First-principles data

Task: estimate the r2SCAN+rVV10 result for the reaction O-Hf(NEtMe)3* + NH3 → O-Hf(NH2)(NEtMe)2* + HNEtMe (co-reactant's ligand exchange; following O-H* + Hf(NEtMe)4 → O-Hf(NEtMe)3* + HNEtMe; the grafted Hf is bonded to one O and one OH of the surface) on α-cristobalite SiO2(101) with 4.9 single silanols per nm² (1.63 nm² cell).
Answer: ZPE(adsorbed state before reaction) − ZPE(separated reactants) 0.09 eV

Task: estimate the LDA result for polar orthorhombic Hf0.5Zr0.5O2 with both Ge substitution (3.12% of cation sites) and uncompensated O-site vacancies (1.56% of O sites) (no applied stress, one SQS realization with cell contents Zr16Hf15GeO63) (remark: not checked against measurements).
Answer: lattice constant a 5.204 angstrom, lattice constant b 4.990 angstrom and c lattice parameter 5.025 angstrom

Task: estimate the rev-vdW-DF2 result for the reaction HCl* + O* → OH* + Cl* on Al-terminated θ-CuAl2(001) precovered with 13.7 O per nm² (surface cell area 1.46 nm²) (remark: this method missed its lab check on clean surfaces' barriers; the surface itself rearranges; the layer rearranges into a lower form than its reference; the layer has a lower arrangement that the search missed; the layer rearranges into a higher form than its reference, and a lower one may exist; may include a further rebuilding of the surface; the path may rise further; only an estimate, as no saddle converged).
Answer: reverse activation energy relative to the separately adsorbed products 2.58 eV

Task: estimate the HSE06 (relaxed in HSE06) result for fluorine interstitial (F_i) in amorphous In-Ga oxide with In:Ga = 1:2 (fluoride site in the -1 state, F–cation distances 2.00 Å (Ga) and 2.17 Å (In), EF at the CB edge, ref. ½F2) (remark: a learned potential made the glass; not checked against measurements; one site in one model).
Answer: defect formation energy, q = -1 -2.91 eV